| Compound | Symmetry | Case | Method | Remark | Highest-frequency Γ mode without LO–TO splitting [1/cm] |
|---|---|---|---|---|---|
| Sc3AlN4 | Cmmm | -0.8% (001) biaxial strain | DFT-PBEsol | without LO-TO splitting | 702 |
| Sc3InAl2N6 | Cm | +1.5% biaxial strain in the (001) plane | DFT-PBEsol | without LO-TO splitting | 682 |
| Ge3Si | P3m1 | - | DFT-PBE | without LO-TO splitting | 382 |
| Ga4NP3 | P-4m2 | +4.5% shear strain between [100] and [001] | DFT-PBE | without LO-TO splitting | 457 |